Calculated properties

We ran r²SCAN+rVV10 on Bi2Sn3Te6 (R-3m, No. 166) and found that its number of electrons in occupied 5s states per Te atom is 1.8, its mean energy of the filled tellurium 5s states measured from the valence band edge is -11.37 eV, its number of electrons in occupied 5p states per Te atom is 4.3 and its mean energy of the filled tellurium 5p states measured from the valence band edge is -2.85 eV.
We ran r2SCAN on NaIn(SeO4)2 (C2/m, No. 12) and found that its number of electrons in occupied 2p states per O atom is 4.9 and its mean energy of the filled oxygen 2p states measured from the valence band edge is -2.27 eV.
We ran r²SCAN+rVV10 on La6PtCl11 (C2/m) and found that its number of electrons in occupied 3p states per Cl atom is 5.4 and its mean energy of the filled chlorine 3p states measured from the valence band edge is -5.95 eV.
When Ca5VN5 (Pbcm, No. 57) is calculated with r2SCAN, the number of electrons in occupied 3d states per V atom is 3.2, the mean energy of the filled vanadium 3d states measured from the valence band edge is -2.52 eV, the number of electrons in occupied 2p states per N atom is 4.6 and the mean energy of the filled nitrogen 2p states measured from the valence band edge is -1.49 eV.
When SrSnF4 (P4/mmm, No. 123) is calculated with r2SCAN, the number of electrons in occupied 5s states per Sn atom is 1.9, the mean energy of the filled tin 5s states measured from the valence band edge is -3.44 eV, the number of electrons in occupied 5p states per Sn atom is 0.7, the mean energy of the filled tin 5p states measured from the valence band edge is -4.61 eV, the number of electrons in occupied 2p states per F atom is 5.7 and the mean energy of the filled fluorine 2p states measured from the valence band edge is -3.81 eV.
We ran r2SCAN on Cu3Au4Ga2 (C2/m, No. 12) and found that its number of electrons in occupied 3d states per Cu atom is 9.8, its DOS-weighted average of E − EF over occupied Cu 3d states is -2.84 eV, its number of electrons in occupied 5d states per Au atom is 9.7, its DOS-weighted average of E − EF over occupied Au 5d states is -5.24 eV, its number of electrons in occupied 4s states per Ga atom is 1.4 and its DOS-weighted average of E − EF over occupied Ga 4s states is -7.07 eV.
When Sc6RhAl2 (P-62m, No. 189) is calculated with r2SCAN, the number of electrons in occupied 3d states per Sc atom is 1.8, the DOS-weighted average of E − EF over occupied Sc 3d states is -1.33 eV, the number of electrons in occupied 4d states per Rh atom is 8.4, the DOS-weighted average of E − EF over occupied Rh 4d states is -2.85 eV, the number of electrons in occupied 3p states per Al atom is 2.7 and the DOS-weighted average of E − EF over occupied Al 3p states is -1.75 eV.
We ran r2SCAN on La2Pd4CuAs3 (P-4m2) and found that its number of electrons in occupied 5d states per La atom is 2.1, its DOS-weighted average of E − EF over occupied La 5d states is -2.69 eV, its number of electrons in occupied 4f states per La atom is 0.2, its DOS-weighted average of E − EF over occupied La 4f states is -2.06 eV, its number of electrons in occupied 4d states per Pd atom is 9.3 and its DOS-weighted average of E − EF over occupied Pd 4d states is -3.47 eV.
We ran r²SCAN+U on SrNiRuO6 (C2) and found that its number of electrons in occupied 3d states per Ni atom is 7.9, its mean energy of the filled nickel 3d states measured from the valence band edge is -4.38 eV, its number of electrons in occupied 4d states per Ru atom is 5.4, its mean energy of the filled ruthenium 4d states measured from the valence band edge is -4.97 eV, its number of electrons in occupied 2p states per O atom is 4.8 and its mean energy of the filled oxygen 2p states measured from the valence band edge is -3.32 eV.
We ran r2SCAN on La2Ni3AuAs4 (P-4m2, No. 115) and found that its number of electrons in occupied 5d states per La atom is 2.2, its number of electrons in occupied 4f states per La atom is 0.2, its DOS-weighted average of E − EF over occupied La 4f states is -2.02 eV, its number of electrons in occupied 3d states per Ni atom is 8.9, its DOS-weighted average of E − EF over occupied Ni 3d states is -2.04 eV and its number of electrons in occupied 5d states per Au atom is 9.5.
When Zn3Ga3Sn (P63/mmc, No. 194) is calculated with r2SCAN, the number of electrons in occupied 3d states per Zn atom is 10, the DOS-weighted average of E − EF over occupied Zn 3d states is -7.80 eV, the number of electrons in occupied 4s states per Ga atom is 1.3, the DOS-weighted average of E − EF over occupied Ga 4s states is -5.80 eV, the number of electrons in occupied 4p states per Ga atom is 2.2 and the DOS-weighted average of E − EF over occupied Ga 4p states is -3.87 eV.
When YbMn4Al8 (I4/mmm, No. 139) is calculated with r2SCAN, the number of electrons in occupied 5d states per Yb atom is 2.3, the DOS-weighted average of E − EF over occupied Yb 5d states is -3.05 eV, the number of electrons in occupied 4f states per Yb atom is 13.7, the DOS-weighted average of E − EF over occupied Yb 4f states is -0.34 eV, the number of electrons in occupied 3d states per Mn atom is 5.8 and the DOS-weighted average of E − EF over occupied Mn 3d states is -2.36 eV.
When La2Co3NiSi4 (P-4m2) is calculated with r2SCAN, the number of electrons in occupied 5d states per La atom is 2.4, the DOS-weighted average of E − EF over occupied La 5d states is -2.85 eV, the number of electrons in occupied 4f states per La atom is 0.2, the DOS-weighted average of E − EF over occupied La 4f states is -2.05 eV, the number of electrons in occupied 3d states per Co atom is 7.9 and the DOS-weighted average of E − EF over occupied Co 3d states is -2.12 eV.
We ran r²SCAN+rVV10 on C12H14Cl8N2Sb2 (P-1, No. 2) and found that its number of electrons in occupied 2p states per N atom is 2.7, its mean energy of the filled nitrogen 2p states measured from the valence band edge is -6.51 eV, its number of electrons in occupied 1s states per H atom is 0.6, its mean energy of the filled hydrogen 1s states measured from the valence band edge is -6.11 eV, its number of electrons in occupied 5s states per Sb atom is 1.9 and its mean energy of the filled antimony 5s states measured from the valence band edge is -7.26 eV.
We ran r2SCAN on Ta5GaAlSn (Fmmm) and found that its number of electrons in occupied 5d states per Ta atom is 4.1, its DOS-weighted average of E − EF over occupied Ta 5d states is -2.17 eV, its number of electrons in occupied 4s states per Ga atom is 1.1, its DOS-weighted average of E − EF over occupied Ga 4s states is -7.35 eV, its number of electrons in occupied 4p states per Ga atom is 2.5 and its DOS-weighted average of E − EF over occupied Ga 4p states is -3.09 eV.
We ran r²SCAN+U on RbCrMo2O8 (P-3m1) and found that its number of electrons in occupied 2p states per O atom is 4.8 and its mean energy of the filled oxygen 2p states measured from the valence band edge is -2.85 eV.
We ran r2SCAN on Ra3Co(CN)3 (P63/m, No. 176) and found that its number of electrons in occupied 3d states per Co atom is 7.8, its mean energy of the filled cobalt 3d states measured from the valence band edge is -2.07 eV, its number of electrons in occupied 2p states per C atom is 2.7, its mean energy of the filled carbon 2p states measured from the valence band edge is -5.40 eV, its number of electrons in occupied 2p states per N atom is 3.9 and its mean energy of the filled nitrogen 2p states measured from the valence band edge is -5.11 eV.
When NdCo2B2 (I4/mmm) is calculated with r2SCAN, the number of electrons in occupied 5d states per Nd atom is 2.1, the DOS-weighted average of E − EF over occupied Nd 5d states is -2.92 eV, the number of electrons in occupied 3d states per Co atom is 7.8, the DOS-weighted average of E − EF over occupied Co 3d states is -2.37 eV, the number of electrons in occupied 2p states per B atom is 2.5 and the DOS-weighted average of E − EF over occupied B 2p states is -3.40 eV.
We ran r2SCAN on Y4GaSnO (Cmcm, No. 63) and found that its number of electrons in occupied 4d states per Y atom is 1.8, its DOS-weighted average of E − EF over occupied Y 4d states is -2.39 eV, its number of electrons in occupied 4s states per Ga atom is 1.2, its DOS-weighted average of E − EF over occupied Ga 4s states is -6.19 eV, its number of electrons in occupied 4p states per Ga atom is 2.7 and its DOS-weighted average of E − EF over occupied Ga 4p states is -1.52 eV.
When RhAuGe2 (R-3m) is calculated with r2SCAN, the number of electrons in occupied 4p states per Ge atom is 2.6 and the DOS-weighted average of E − EF over occupied Ge 4p states is -3.98 eV.
We ran r²SCAN+rVV10 on Cs3Y3ThTe8 (R-3m, No. 166) and found that its number of electrons in occupied 5s states per Te atom is 1.7, its mean energy of the filled tellurium 5s states measured from the valence band edge is -10.06 eV, its number of electrons in occupied 5p states per Te atom is 4.7 and its mean energy of the filled tellurium 5p states measured from the valence band edge is -1.54 eV.
When YMo16O44 (P1, No. 1) is calculated with r²SCAN+U, the number of electrons in occupied 4d states per Y atom is 1.0, the mean energy of the filled yttrium 4d states measured from the valence band edge is -4.88 eV, the number of electrons in occupied 4d states per Mo atom is 3.5, the mean energy of the filled molybdenum 4d states measured from the valence band edge is -5.27 eV, the number of electrons in occupied 2p states per O atom is 4.8 and the mean energy of the filled oxygen 2p states measured from the valence band edge is -4.20 eV.
We ran r²SCAN+rVV10 on SrCl6F2 (P-1, No. 2) and found that its number of electrons in occupied 3p states per Cl atom is 4.9, its mean energy of the filled chlorine 3p states measured from the valence band edge is -2.56 eV, its number of electrons in occupied 2p states per F atom is 5.7 and its mean energy of the filled fluorine 2p states measured from the valence band edge is -2.40 eV.
When Eu2Ir3Ga9 (Cmcm, No. 63) is calculated with r2SCAN, the number of electrons in occupied 4s states per Ga atom is 1.0, the DOS-weighted average of E − EF over occupied Ga 4s states is -6.65 eV, the number of electrons in occupied 4p states per Ga atom is 2.0 and the DOS-weighted average of E − EF over occupied Ga 4p states is -3.71 eV.
When LiAuAl (P63/mmc, No. 194) is calculated with r2SCAN, the number of electrons in occupied 5d states per Au atom is 9.6, the DOS-weighted average of E − EF over occupied Au 5d states is -5.51 eV, the number of electrons in occupied 3p states per Al atom is 2.5 and the DOS-weighted average of E − EF over occupied Al 3p states is -3.38 eV.
We ran r²SCAN+U+rVV10 on Na2MnI2Cl2 (C2/m) and found that its number of electrons in occupied 3d states per Mn atom is 5.2, its mean energy of the filled manganese 3d states measured from the valence band edge is -3.37 eV, its number of electrons in occupied 5p states per I atom is 5.6, its mean energy of the filled iodine 5p states measured from the valence band edge is -1.28 eV, its number of electrons in occupied 3p states per Cl atom is 5.7 and its mean energy of the filled chlorine 3p states measured from the valence band edge is -2.41 eV.
We ran r²SCAN+rVV10 on La4PNTe2 (P2/m) and found that its number of electrons in occupied 2p states per N atom is 4.0, its DOS-weighted average of E − EF over occupied N 2p states is -2.59 eV, its number of electrons in occupied 5s states per Te atom is 1.6, its DOS-weighted average of E − EF over occupied Te 5s states is -11.49 eV, its number of electrons in occupied 5p states per Te atom is 4.4 and its DOS-weighted average of E − EF over occupied Te 5p states is -3.18 eV.
We ran r2SCAN on Y6SbP4 (Cmcm, No. 63) and found that its number of electrons in occupied 4d states per Y atom is 2.0, its number of electrons in occupied 5s states per Sb atom is 1.5, its DOS-weighted average of E − EF over occupied Sb 5s states is -9.74 eV, its number of electrons in occupied 5p states per Sb atom is 3.9, its DOS-weighted average of E − EF over occupied Sb 5p states is -2.92 eV and its number of electrons in occupied 3p states per P atom is 4.0.
When Fr2TlCuF6 (Fm-3m) is calculated with r2SCAN, the number of electrons in occupied 2p states per F atom is 5.7 and the mean energy of the filled fluorine 2p states measured from the valence band edge is -2.80 eV.
When Ag3In3SnS8 (R-3m, No. 166) is calculated with r2SCAN, the number of electrons in occupied 4d states per Ag atom is 9.8, the mean energy of the filled silver 4d states measured from the valence band edge is -3.09 eV, the number of electrons in occupied 5s states per In atom is 0.9, the mean energy of the filled indium 5s states measured from the valence band edge is -6.15 eV, the number of electrons in occupied 5p states per In atom is 1.5 and the number of electrons in occupied 5s states per Sn atom is 1.2.
When MgMnPd2 (I4/mmm) is calculated with r2SCAN, the number of electrons in occupied 3d states per Mn atom is 5.4, the DOS-weighted average of E − EF over occupied Mn 3d states is -3.64 eV, the number of electrons in occupied 4d states per Pd atom is 9.5 and the DOS-weighted average of E − EF over occupied Pd 4d states is -3.59 eV.
When BaHgGeS4 (Ama2) is calculated with r²SCAN+rVV10, the number of electrons in occupied 4p states per Ge atom is 2.2, the number of electrons in occupied 3p states per S atom is 4.9 and the mean energy of the filled sulfur 3p states measured from the valence band edge is -2.00 eV.